Relaxed structures from a DFT study of Mn substituting for Al at the coincidence interface of NiAl(110) with Si-terminated 3C-SiC(111)

They can include metastable forms and reference structures, such as a clean host or a free molecule. Learned potentials proposed many of the starting structures, and made any amorphous part.

A slab (Al59C56MnNi60Si56, net moment 18.2 μB), relaxed in r2SCAN with the first 48 atoms held:
232
Lattice="0 8.0993 0 -14.3177 0 0 0 0 33.24" pbc="T T F"
Si -14.271 0.016 14.029
Si -2.995 0.574 14.04
Si -0.983 2.911 14
Si -4.018 3.498 13.998
Si -13.252 5.197 14.044
Si -1.98 5.768 14.022
Si -5.034 6.35 14.031
Si -8.126 6.944 14.022
Si -6.059 1.154 14.105
Si -9.154 1.729 14.142
Si -12.248 2.318 14.051
Si -7.07 4.089 14.058
Si -10.185 4.643 14.057
Si -11.228 7.547 14.056
C -2.678 2.324 14.635
C -5.705 2.917 14.592
C -0.622 4.632 14.622
C -3.672 5.217 14.618
C -12.92 6.954 14.571
C -1.64 7.537 14.625
C -4.682 0.003 14.721
C -10.888 1.192 14.744
C -13.958 1.771 14.692
C -8.787 3.513 14.713
C -11.867 4.051 14.686
C -6.752 5.821 14.674
C -9.829 6.373 14.699
C -7.776 0.564 14.789
Al -10.721 2.905 16.445
Ni -0.546 0.825 16.458
Ni -3.714 1.017 16.47
Al -13.605 2.851 16.503
Al -2.242 3.004 16.506
Al -5.167 3.062 16.527
Ni -9.293 4.966 16.465
Al -13.447 6.874 16.506
Al -2.092 6.977 16.52
Al -7.948 3.015 16.563
Ni -12.108 4.766 16.646
Ni -0.666 4.854 16.634
Ni -3.642 5.084 16.633
Ni -6.503 5.178 16.638
Al -10.624 6.894 16.598
Al -7.863 7.052 16.592
Al -5.022 7.127 16.579
Ni -11.882 0.852 16.651
Ni -6.678 0.978 16.685
Ni -9.283 0.918 16.761
Si -3.042 0.544 6.5
Si -6.113 1.128 6.512
Si -9.175 1.708 6.521
Si -12.237 2.284 6.515
Si -0.993 2.858 6.503
Si -4.07 3.438 6.506
Si -7.135 4.019 6.519
Si -10.193 4.599 6.524
Si -13.256 5.174 6.51
Si -2.016 5.751 6.498
Si -5.09 6.333 6.503
Si -8.154 6.916 6.517
Si -11.215 7.493 6.516
Si -14.284 8.065 6.504
C -7.809 0.558 7.125
C -10.872 1.135 7.125
C -13.941 1.709 7.106
C -2.697 2.289 7.098
C -5.767 2.869 7.119
C -8.83 3.448 7.134
C -11.891 4.025 7.123
C -0.644 4.603 7.098
C -3.719 5.183 7.097
C -6.787 5.764 7.114
C -9.85 6.344 7.125
C -12.915 6.918 7.112
C -1.67 7.495 7.097
C -4.742 8.076 7.104
Si -7.803 0.566 9.028
Si -10.869 1.142 9.027
Si -13.94 1.716 9.009
Si -2.695 2.296 9.003
Si -5.763 2.875 9.024
Si -8.824 3.454 9.037
Si -11.888 4.032 9.027
Si -0.64 4.611 9.002
Si -3.714 5.191 9.002
Si -6.781 5.771 9.017
Si -9.845 6.351 9.027
Si -12.912 6.924 9.015
Si -1.666 7.501 9.002
Si -4.737 8.082 9.008
C -12.569 0.569 9.634
C -1.327 1.146 9.613
C -4.396 1.723 9.628
C -13.592 3.458 9.622
C -2.342 4.041 9.605
C -5.414 4.623 9.625
C -8.479 5.201 9.642
C -11.542 5.778 9.64
C -0.294 6.355 9.62
C -3.367 6.933 9.616
C -6.436 7.513 9.634
C -9.501 8.096 9.649
C -7.46 2.303 9.659
C -10.522 2.881 9.658
Si -9.499 0.006 11.547
Si -12.573 0.575 11.53
Si -1.327 1.154 11.508
Si -4.392 1.73 11.529
Si -13.593 3.47 11.517
Si -2.339 4.053 11.498
Si -5.405 4.628 11.521
Si -8.472 5.2 11.536
Si -11.544 5.78 11.538
Si -0.29 6.361 11.52
Si -3.358 6.941 11.515
Si -6.425 7.523 11.53
Si -7.451 2.308 11.567
Si -10.518 2.886 11.561
C -14.276 0.018 12.129
C -3.024 0.584 12.137
C -0.978 2.897 12.111
C -4.033 3.479 12.106
C -13.238 5.202 12.132
C -1.989 5.793 12.116
C -5.059 6.376 12.135
C -8.129 6.953 12.147
C -6.089 1.149 12.18
C -9.153 1.736 12.214
C -12.23 2.316 12.158
C -7.105 4.06 12.154
C -10.169 4.632 12.162
C -11.192 7.531 12.16
Al -2.14 0.928 18.437
Ni -0.652 6.974 18.45
Al -13.558 0.882 18.502
Al -5.038 0.972 18.538
Ni -0.728 2.916 18.514
Ni -6.503 3.005 18.52
Ni -3.636 2.977 18.472
Al -2.143 4.975 18.548
Ni -12.107 6.944 18.514
Ni -3.556 7.025 18.529
Ni -12.139 2.877 18.554
Ni -9.332 2.938 18.551
Al -13.571 4.925 18.568
Al -10.702 4.937 18.572
Al -7.902 4.995 18.58
Al -5.034 5.017 18.58
Ni -9.277 7.006 18.614
Ni -6.452 7.057 18.615
Al -10.707 0.899 18.678
Al -7.893 0.951 18.698
Ni -3.558 0.916 20.509
Ni -0.718 0.934 20.497
Al -2.154 2.94 20.549
Ni -12.187 0.934 20.605
Ni -6.418 0.909 20.623
Al -13.609 2.938 20.572
Al -10.738 2.948 20.612
Al -5.008 2.949 20.571
Al -7.873 2.958 20.61
Ni -12.173 4.963 20.576
Ni -9.307 4.977 20.585
Ni -6.434 4.983 20.586
Ni -3.562 4.971 20.579
Ni -0.715 4.969 20.573
Al -13.598 6.997 20.561
Al -10.744 6.988 20.619
Al -7.867 6.996 20.643
Al -4.983 7.006 20.598
Al -2.122 7.005 20.551
Ni -9.306 0.919 20.696
Al -13.628 0.922 22.594
Al -10.761 0.924 22.642
Al -7.848 0.922 22.647
Al -4.972 0.923 22.603
Al -2.139 0.922 22.572
Ni -12.185 2.948 22.635
Ni -9.305 2.935 22.64
Ni -6.421 2.937 22.623
Ni -3.555 2.953 22.62
Ni -0.724 2.952 22.629
Al -13.601 4.975 22.594
Al -10.74 4.973 22.609
Al -7.87 4.968 22.613
Al -5 4.967 22.599
Al -2.138 4.972 22.602
Ni -12.187 7.008 22.628
Ni -3.553 6.989 22.636
Ni -0.723 6.99 22.618
Ni -9.308 7.008 22.657
Ni -6.418 6.993 22.652
Ni -12.192 0.923 24.634
Ni -9.305 0.92 24.637
Ni -6.413 0.919 24.637
Ni -3.553 0.922 24.625
Ni -0.726 0.923 24.623
Al -13.6 2.945 24.634
Al -10.738 2.946 24.648
Al -7.865 2.947 24.642
Al -5.004 2.948 24.627
Ni -12.171 4.966 24.618
Ni -9.305 4.972 24.615
Ni -6.434 4.978 24.618
Ni -3.578 4.974 24.608
Ni -0.702 4.966 24.608
Al -13.6 6.995 24.63
Al -10.744 6.995 24.649
Al -4.998 6.998 24.641
Al -2.144 2.949 24.668
Al -7.868 6.996 24.656
Al -2.136 6.994 24.67
Ni -6.438 2.947 26.55
Ni -3.627 2.983 26.547
Ni -12.166 2.942 26.555
Ni -9.3 2.942 26.553
Ni -0.661 2.981 26.551
Ni -12.168 6.996 26.556
Ni -9.308 7 26.56
Ni -6.436 7 26.56
Ni -3.619 6.961 26.555
Ni -0.656 6.96 26.552
Al -10.74 0.922 26.744
Al -7.865 0.923 26.742
Al -10.731 4.97 26.742
Al -7.875 4.972 26.741
Al -2.141 4.97 26.732
Al -13.615 0.922 26.757
Al -4.986 0.923 26.755
Mn -2.141 0.923 26.826
Al -13.576 4.97 26.752
Al -5.026 4.972 26.751

A slab (Al59C56MnNi60Si56, net moment 14.6 μB), relaxed in r2SCAN with the first 48 atoms held:
232
Lattice="0 8.0993 0 -14.3177 0 0 0 0 33.24" pbc="T T F"
Si -14.271 0.016 14.029
Si -2.995 0.574 14.04
Si -0.983 2.911 14
Si -4.018 3.498 13.998
Si -13.252 5.197 14.044
Si -1.98 5.768 14.022
Si -5.034 6.35 14.031
Si -8.126 6.944 14.022
Si -6.059 1.154 14.105
Si -9.154 1.729 14.142
Si -12.248 2.318 14.051
Si -7.07 4.089 14.058
Si -10.185 4.643 14.057
Si -11.228 7.547 14.056
C -2.678 2.324 14.635
C -5.705 2.917 14.592
C -0.622 4.632 14.622
C -3.672 5.217 14.618
C -12.92 6.954 14.571
C -1.64 7.537 14.625
C -4.682 0.003 14.721
C -10.888 1.192 14.744
C -13.958 1.771 14.692
C -8.787 3.513 14.713
C -11.867 4.051 14.686
C -6.752 5.821 14.674
C -9.829 6.373 14.699
C -7.776 0.564 14.789
Al -10.721 2.905 16.445
Ni -0.546 0.825 16.458
Ni -3.714 1.017 16.47
Al -13.605 2.851 16.503
Al -2.242 3.004 16.506
Al -5.167 3.062 16.527
Ni -9.293 4.966 16.465
Al -13.447 6.874 16.506
Al -2.092 6.977 16.52
Al -7.948 3.015 16.563
Ni -12.108 4.766 16.646
Ni -0.666 4.854 16.634
Ni -3.642 5.084 16.633
Ni -6.503 5.178 16.638
Al -10.624 6.894 16.598
Al -7.863 7.052 16.592
Al -5.022 7.127 16.579
Ni -11.882 0.852 16.651
Ni -6.678 0.978 16.685
Ni -9.283 0.918 16.761
Mn -1.659 7.519 4.687
Si -3.021 0.51 6.471
Si -6.111 1.124 6.517
Si -9.175 1.707 6.524
Si -12.243 2.282 6.522
Si -0.994 2.846 6.504
Si -4.067 3.437 6.516
Si -7.136 4.018 6.521
Si -10.193 4.598 6.526
Si -13.256 5.18 6.503
Si -2.009 5.804 6.496
Si -5.091 6.336 6.495
Si -8.155 6.916 6.519
Si -11.22 7.489 6.522
Si -14.312 8.047 6.467
C -7.809 0.558 7.125
C -10.873 1.134 7.123
C -13.941 1.699 7.097
C -2.702 2.276 7.083
C -5.767 2.87 7.117
C -8.83 3.447 7.134
C -11.894 4.026 7.117
C -0.654 4.606 7.066
C -3.71 5.188 7.076
C -6.787 5.764 7.11
C -9.85 6.343 7.125
C -12.92 6.921 7.106
C -4.738 8.075 7.097
C -1.666 7.503 7.219
Si -7.802 0.565 9.029
Si -10.871 1.142 9.027
Si -13.942 1.712 9.002
Si -2.695 2.29 8.995
Si -5.761 2.875 9.023
Si -8.825 3.454 9.037
Si -11.891 4.034 9.024
Si -0.644 4.615 8.99
Si -3.708 5.196 8.994
Si -6.78 5.772 9.015
Si -9.847 6.351 9.028
Si -12.917 6.925 9.01
Si -1.664 7.505 9.048
Si -4.732 8.081 9.003
C -12.57 0.568 9.632
C -1.325 1.155 9.631
C -4.395 1.722 9.625
C -13.595 3.458 9.612
C -2.343 4.04 9.595
C -5.411 4.624 9.619
C -8.478 5.202 9.641
C -11.544 5.779 9.638
C -0.289 6.348 9.635
C -3.373 6.931 9.634
C -6.434 7.513 9.632
C -9.501 8.096 9.649
C -7.46 2.304 9.659
C -10.524 2.881 9.656
Si -9.5 0.006 11.547
Si -12.575 0.574 11.528
Si -1.326 1.16 11.514
Si -4.39 1.729 11.527
Si -13.594 3.471 11.512
Si -2.339 4.054 11.493
Si -5.404 4.628 11.518
Si -8.472 5.2 11.536
Si -11.544 5.78 11.537
Si -0.286 6.357 11.526
Si -3.363 6.94 11.522
Si -6.424 7.522 11.529
Si -7.451 2.308 11.567
Si -10.52 2.886 11.56
C -14.276 0.018 12.132
C -3.024 0.584 12.141
C -0.978 2.901 12.115
C -4.032 3.479 12.104
C -13.235 5.2 12.136
C -1.99 5.792 12.118
C -5.063 6.375 12.14
C -8.13 6.953 12.147
C -6.089 1.149 12.179
C -9.153 1.736 12.214
C -12.231 2.316 12.156
C -7.104 4.06 12.152
C -10.169 4.632 12.162
C -11.192 7.53 12.159
Al -2.14 0.927 18.441
Ni -0.652 6.976 18.449
Al -13.559 0.882 18.505
Al -5.037 0.972 18.54
Ni -0.728 2.914 18.514
Ni -6.503 3.007 18.518
Ni -3.636 2.975 18.471
Al -2.143 4.975 18.547
Ni -12.107 6.942 18.512
Ni -3.556 7.026 18.528
Ni -12.139 2.878 18.554
Ni -9.332 2.937 18.553
Al -13.572 4.925 18.568
Al -10.702 4.937 18.571
Al -7.902 4.996 18.579
Al -5.033 5.017 18.58
Ni -9.277 7.007 18.615
Ni -6.452 7.057 18.614
Al -10.71 0.898 18.679
Al -7.891 0.951 18.699
Ni -3.559 0.915 20.52
Ni -0.717 0.934 20.509
Al -2.154 2.938 20.547
Al -2.122 7.007 20.549
Ni -12.19 0.934 20.612
Ni -6.415 0.908 20.629
Al -13.61 2.938 20.572
Al -10.739 2.948 20.613
Al -5.007 2.948 20.57
Al -7.871 2.958 20.611
Ni -12.172 4.964 20.574
Ni -9.307 4.977 20.587
Ni -6.435 4.982 20.584
Ni -3.56 4.972 20.579
Ni -0.718 4.968 20.573
Al -13.598 6.997 20.56
Al -10.746 6.988 20.619
Al -7.866 6.996 20.644
Al -4.982 7.005 20.598
Ni -9.307 0.919 20.693
Al -13.639 0.922 22.61
Al -10.76 0.924 22.638
Al -7.85 0.922 22.643
Al -4.961 0.922 22.619
Al -2.139 0.922 22.591
Ni -12.189 2.947 22.634
Ni -9.305 2.936 22.64
Ni -6.417 2.935 22.623
Ni -3.552 2.949 22.617
Ni -0.728 2.948 22.625
Al -13.602 4.975 22.589
Al -10.744 4.973 22.609
Al -7.866 4.968 22.613
Al -4.998 4.967 22.595
Al -2.138 4.971 22.599
Ni -12.192 7.01 22.628
Ni -3.548 6.993 22.633
Ni -0.727 6.995 22.615
Ni -9.308 7.008 22.657
Ni -6.415 6.994 22.651
Ni -12.185 0.924 24.621
Ni -9.305 0.92 24.633
Ni -6.421 0.918 24.624
Al -13.604 2.945 24.63
Al -10.74 2.949 24.645
Al -7.863 2.95 24.64
Al -5.002 2.947 24.624
Ni -12.184 4.965 24.615
Ni -9.305 4.972 24.612
Ni -6.422 4.978 24.615
Ni -3.568 4.974 24.594
Ni -0.711 4.966 24.593
Al -13.602 6.995 24.627
Al -10.747 6.993 24.647
Al -4.995 6.998 24.637
Ni -3.54 0.922 24.666
Ni -0.739 0.923 24.663
Al -2.144 2.936 24.678
Al -7.867 6.994 24.654
Al -2.136 7.006 24.681
Ni -9.299 2.944 26.549
Ni -3.656 2.982 26.535
Ni -0.633 2.976 26.539
Ni -3.648 6.965 26.544
Ni -0.627 6.962 26.539
Ni -12.166 2.942 26.555
Ni -6.44 2.948 26.55
Ni -12.166 6.995 26.556
Ni -9.309 6.999 26.556
Ni -6.437 7 26.559
Al -13.595 0.92 26.726
Al -10.738 0.922 26.74
Al -7.868 0.923 26.738
Al -5.007 0.925 26.725
Al -13.593 4.969 26.747
Al -10.736 4.969 26.736
Al -7.87 4.972 26.735
Al -5.01 4.973 26.746
Al -2.141 4.971 26.7
